[r2SCAN on r2SCAN+rVV10 geometries] hydroxylated wurtzite ZnO(0001), with 5.6 bridging OH per nm², surface Zn atom (bonded to 3 O; 1.6 Å below the adsorbate-free surface's top heavy atom; one of 2 alike) beside intact adsorbed aniline, coverage 0.92 per nm² (remark: the slab has an unscreened polarization field; a bond of the surface opens): Bader charge of Zn (ground state) = 1.22 e, Bader charge of Zn (with the core hole, counting its charge) = 1.78 e
[r2SCAN on r2SCAN+rVV10 geometries] clean amorphous InGaZnO4, Zn atom (in C2H5Zn; bonded to C, and to 2 O of the surface) of reacted ZnEt2 (split into C2H5Zn (on O) and C2H5 (on In)), 0.86 nm⁻² coverage (remark: one small patch, and a learned potential made the glass; other products may be lower): Bader charge of Zn (ground state) = 0.99 e, Bader charge of Zn (with the core hole, counting its charge) = 1.55 e, adsorbate's gain of Bader electrons with the core hole (which overstates the charge transfer) = 0.20